Computed values

At the PBEsol level, ScNiPt3Au in R3m (remark: doubtful: the cell and its end members may not have kept one structure) shows an energy of mixing ΔE_mix (reference states: ScNi4Au and ScPt4Au, both in space group F-43m) of -55.18 meV/atom.